monoclinic Sr$_{2}$LaNbO$_{6}$ (C2/m); MACE-MPA-0 (machine-learned potential); Debye temperature Θ$_{D}$ from the average sound velocity: 380.3 K
tetragonal TaVWRu (P4mm), ε_[110] = -3%, uniaxial; MS0; V/N: 14.8 Å^3/atom
RhSn2 (I4/mcm), +3% biaxial strain in the (110) plane, other dimensions held; DFT (r2SCAN) (remark: without LO-TO splitting); highest Γ-point phonon frequency: 191 cm⁻¹
cubic BN, ε_[001] = -1.2%, uniaxial; DFT (r2SCAN); crystallographic density D$_{x}$: 3.521 g cm⁻³; mean distance to the closest neighbouring atom: 1.561 Å; minimum distance from B to its nearest neighbors: 1.561 Å; largest B–ligand distance in the first coordination shell: 1.561 Å; mean strain normal to the load axis: 0.222 % [experiment: unstrained BN (cubic, F-43m): density = 3.48 g/cm³ (theoretical full density)]
orthorhombic B$_{5}$N$_{2}$P$_{2}$As (Imm2); DFT-PBEsol (remark: without LO-TO splitting); highest Γ-point phonon frequency: 920 cm⁻¹
triclinic Mg$_{6}$SO$_{3}$Se$_{2}$ (P1); B3PW91; calculated minimum vertical band gap: 3.224 eV
tetragonal FeNi$_{2}$ZnN (P4/mmm); DFT (LDA); net magnetization: 0.33 μ_B/atom
Ag2MgSiTe4 (I-42m); DFT-PBEsol; average electron effective mass: 0.09 m_0
rock-salt BaO; DFT (LDA); calculated minimum vertical band gap: 1.684 eV [experiment: smallest direct gap = 3.98 eV (NaCl type, single crystal, 2 K, direct gap at X point)]
TaZrCrRu (P4mm), on the lattice of TaNbCrRu; DFT-PBEsol; electronic density of states near the Fermi level (within about 0.2 eV): 0.713 states/eV per atom; mean Fermi velocity ⟨v$_{F}$⟩: 3.950 10⁵ m/s; spin polarisation of the electronic states near the Fermi level: -4.65 %; largest local spin magnetic moment μ$_{spin}$: 0.449 μB
rhombohedral In$_{3}$B$_{2}$AsSb$_{4}$ (R3m); DFT-PBEsol (remark: without LO-TO splitting); highest Γ-point phonon frequency: 565 cm⁻¹
cubic ScIr$_{2}$Ga (Fm$\bar{3}$m), (110) in-plane biaxial strain of -2%; SevenNet-l3i5 (machine-learned potential); strain-induced change in total energy: 10.87 meV atom⁻¹; average in-plane normal stress (+ tensile, − compressive): -5.919 GPa
orthorhombic ordered Mg$_{0.5}$Cd$_{0.5}$S$_{0.5}$Se$_{0.5}$ (Pmm2), (010) in-plane biaxial strain of +0.8%; DFT-PBEsol; strain-induced change in total energy: 0.718 meV atom⁻¹; average in-plane normal stress (+ tensile, − compressive): 0.657 GPa
cubic ordered Mg$_{0.75}$Hg$_{0.25}$S (P$\bar{4}$3m), under an applied pressure of 4 GPa; DFT-PBEsol; softest optical mode frequency at q = 0 (negative if unstable): 42.80 cm⁻¹; lattice thermal conductivity at 300 K, averaged over x, y and z: 3.139 W m-1 K-1; directionally averaged lattice thermal conductivity at 300 K without isotope scattering: 3.172 W m-1 K-1
rhombohedral NaLaSn$_{2}$O$_{6}$ (R3); DFT (r2SCAN) (remark: doubtful; without LO-TO splitting); highest Γ-point phonon frequency: 760 cm⁻¹
tetragonal ordered MnIn$_{0.5}$Ga$_{0.5}$ (P4/mmm); rev-vdW-DF2; electronic density of states near the Fermi level (within about 0.2 eV): 0.477 states/eV per atom; mean Fermi velocity ⟨v$_{F}$⟩: 3.969 10⁵ m/s; spin polarisation of the electronic states near the Fermi level: -23.79 %; largest local spin magnetic moment μ$_{spin}$: 2.517 μB